Calculated properties

| Compound | System | Functional | net unpaired spin on all gold atoms combined [electrons] | net unpaired spin on all hydrogen atoms combined [electrons] | net unpaired spin on all silicon atoms combined [electrons] |
|---|---|---|---|---|---|
| Si-I | Au–H complex (Au_Si–Hᵢ), charge +1, spin 1/2, about C1 symmetry | PBEsol on HSE06 geometries | 0.12 | 0.02 | 0.86 |